gas-phase IrCl(CO)3···AlH3 adduct formed prior to ligand exchange to IrH(CO)3 and AlH2Cl, spin singlet | ωB97X-D3(BJ) | molar entropy at 298 K and 1 bar referenced to the isolated reactants -138.6 J/(mol K) | Ir–Al distance for the extra bond between the two reactants 2.66 Å | Mayer bond order of the additional Ir–Al bond between the two reactants 0.45 | Hirshfeld group charge Q of the atoms originating from the first reactant 0.30 e
pair of neutral Tc and Cd atoms in vacuum, energies in the center-of-mass system, collision at zero impact parameter, lowest state found | scalar-relativistic r2SCAN (remark: not checked against measurements; r2SCAN's free Tc atom has a configuration that isn't the lowest in CCSD(T)) | internuclear separation at closest approach for E = 1 eV 2.197 Å | internuclear separation at closest approach for E = 3 eV 2.017 Å | internuclear separation at closest approach for E = 10 eV 1.756 Å | internuclear separation at closest approach for E = 30 eV 1.492 Å | internuclear separation at closest approach for E = 100 eV 1.185 Å
bare Mo(110), Se atom (bonded to 4 Mo of the surface) of reacted H2Se (split into Se (on Mo) and 2 × H (on Mo)), coverage 0.89 per nm² | r2SCAN ΔSCF on r2SCAN+rVV10 geometries (remark: its lab check passed, but had no case like this; its calibration, in a metal, may not carry over; other products may be lower) | BE(Se 3d5/2) relative to the Fermi edge with single-line experimental calibration 54.11 eV
CCHCHC(C)CCHO(a) → CCHCHC(C)C(a) + HCO(a) on the ruthenium (0001) surface | optB88-vdW//rev-vdW-DF2 (remark: the same calculation in rev-vdW-DF2 missed its lab check) | activation energy from the adsorbed reactant 0.83 eV
diamond cubic Si [Fd-3m], B on Si's site, charge -1, no free-carrier scattering | r2SCAN + T-matrix and Boltzmann transport (remark: this method missed its lab check on dopants that give free carriers) | κL at 300 K with 1 × 10¹⁷ defects/cm³ 165 W m⁻¹ K⁻¹ | lattice thermal conductivity κL (300 K, 1e18 defects/cm³) 164 W m⁻¹ K⁻¹ | lattice thermal conductivity (LTC) with 1 × 10^19 defects/cm^3 at T = 300 K 159 W m⁻¹ K⁻¹ | lattice thermal conductivity κL (300 K, 1e20 defects/cm³) 129 W m⁻¹ K⁻¹ | 300 K lattice thermal conductivity at a defect density of 1E21 cm-3 75.2 W m⁻¹ K⁻¹
gas-phase reaction SiCl3(CH2CH2CH3) + SiH3OSiOSiH3 → SiCl(OSiH3)2(SiCl2(CH2CH2CH3)), second reactant: a molecular model of a twofold Si, which is a silylene; surface modeled: silica | ωB97M-V//ωB97X-D3(BJ) (remark: not checked against measurements) | enthalpy of reaction at 298 K -133.9 kJ mol⁻¹ | molar Gibbs energy change on reaction at 100 °C and a pressure of 1 bar -62.7 kJ mol⁻¹ | molar Gibbs energy change on reaction at 200 °C and a pressure of 1 bar -42.5 kJ mol⁻¹ | molar Gibbs energy change on reaction at 300 °C and a pressure of 1 bar -22.3 kJ mol⁻¹ | molar Gibbs energy change on reaction at 400 °C and a pressure of 1 bar -2.0 kJ mol⁻¹
amorphous Al2O3 with 7.2 OH per nm², trimethylaluminium adsorbed on a full inhibitor layer of aniline (bound by aniline + OH* → C6H6N* + H2O; 4.5 per nm²), 1.11 nm² cell | r2SCAN+rVV10 (remark: not checked against measurements; one patch of a glass that a learned potential made; the slab has a lower form) | adsorption energy for molecular (undissociated) adsorption, negative if favorable -0.50 eV
Si(001) 2×1 surface, H-terminated away from the reaction site, with one Sb atom immediately beneath the site, reaction Cl* + H* → HCl(g) (recombinative desorption) at neighbouring atoms of two dimers in one row (Si-Cl and Si-H), periodic surface cell, 2.36 nm² | r2SCAN+rVV10 (remark: not checked against measurements; its electronic state is in doubt) | reaction energy to the separated products 2.09 eV | E_des (product) 0.12 eV
Cu2O(100) with 5.6 bridging OH per nm² (a model of copper's native oxide), reaction O-H* + AlMe2(OiPr) → O-AlMe(OiPr)* + CH4 (AlMe2(OiPr) = isopropoxodimethylaluminium), 1.43 nm² cell, gas at 10 Pa | transition-state theory on r2SCAN+rVV10 (remark: this method missed its lab check on sticking probabilities; includes a rearrangement of the surface; with estimated vibrations) | lg(A/s⁻¹) for the forward reaction of the adsorbed reactant, T = 250 °C 13.2 | log10 of the rate constant from the adsorbed state in s⁻¹ at 250 °C 6.8
Ru(0001) surface covered by disordered RuO2 with 3.8 OH/nm² (Ru native-oxide model), tricarbonyl(trimethylenemethane)ruthenium adsorbed on a full inhibitor layer of bis(dimethylamino)dimethylsilane (bound by SiMe2(NMe2)2 + H* → SiC4H12N* + C2H7N; 1.9 per nm²), simulation cell cross-section 1.57 nm² | r2SCAN+rVV10 (remark: not checked against measurements; one patch of a glass that a learned potential made) | adsorption energy for molecular (undissociated) adsorption, negative if favorable -0.66 eV
3C-SiC [F-43m], vanadium (V, which isn't a vacancy) on C's site | HSE (remark: a further charge may be stable; this method missed its lab check) | maximum stable charge state, q_max 3 e | lowest stable charge state q 0.00 e
CO2* dissociation to CO* + O* on the NiSi(111) surface exposing both Ni and Si | r2SCAN+rVV10//rev-vdW-DF2 (remark: not checked against measurements) | ΔEr (each adsorbed species calculated separately) -0.68 eV